{"compound": "B1 ScS", "method": "DFT-r2SCAN", "average on-site IFC (Sc) [N/m]": 92, "average on-site IFC (S) [N/m]": 150}